When a Si dangling bond (backed by three Si) near the interface of Al2O3 on Si(001) (0.9 Å into the Si from interface 1, the upper (001) face of Si against Al2O3, total charge 0, reaction: Si• + H2 → Si-H + H) is calculated with RPBE + transition-state theory with a kT/h prefactor (remark: one path at one site in one model; the bonds that change differ from those named; the released atom ends up bonded, not free; the same calculation in HSE06 missed its lab check), the decadic logarithm of the forward rate constant in 1/s, corrected for zero-point energy, at 125 °C is 2.7, the decadic logarithm of the forward rate constant in 1/s, corrected for zero-point energy, at 400 °C is 7.1, the base-10 logarithm of the reverse rate constant (s⁻¹) including zero-point energy at 125 °C is -1.7 and the base-10 logarithm of the reverse rate constant (s⁻¹) including zero-point energy at 400 °C is 4.5.